Calculated properties

compound, symmetry, functional, enthalpy of formation [eV per atom]
ZnYGe, "P63/mmc, hexagonal", r²SCAN, -0.78
RuCu8Ag16P7Se32, "P1, triclinic", r²SCAN, -0.16